DFT results

| compound | case | functional | remark | result |
|---|---|---|---|---|
| gaseous MoO2HCl | name: chlorohydridodioxomolybdenum | binary-encounter-Bethe (BEB) theory on Hartree-Fock orbitals with an ωB97M-V threshold | not checked against measurements; Hartree-Fock's electronic state may differ from DFT's | maximum total ionisation cross section by electron impact 9.44 Å²; position of the maximum in the electron ionisation cross-section 86 eV |
| AlN(10-10), with one NH2 on each top Al and one H on each top N | band of the antisymmetric deformation of CH3 bonded to N (12 modes per cell) at the reacting site after the step N-H* + Hf(NMe2)4 → N-Hf(NMe2)3* + HNMe2, 0.9 nm² cell | r2SCAN+rVV10 | not checked against measurements; noisy force constants; the product may have lower forms | absolute IR intensity A per cell (E-field perpendicular to the surface) 14 km/mol |
| [Co(C6H5O3)(H2O)4]⁺ in aqueous solution | octahedral, quartet, ligand bound by 1 carbonyl O and 1 phenolic O; ligand, in any protonation state: maltolate | ωB97M-V/SMD//B3LYP-D4 with 12 explicit outer waters | - | net intrinsic atomic orbital charge of the outer-sphere water molecules 0.22 e |
| gas-phase reaction ScCp2(NCO) → ScCp2 + NCO | - | ωB97M-V//PBE0-D3(BJ) | not checked against measurements | bond dissociation energy at 298 K (as an enthalpy) 481.6 kJ mol⁻¹; free energy change ΔG for the reaction at 298 K, 1 bar 430 kJ mol⁻¹; free energy change ΔG for the reaction at 500 K, 1 bar 394 kJ mol⁻¹; free energy change ΔG for the reaction at 700 K, 1 bar 359 kJ mol⁻¹ |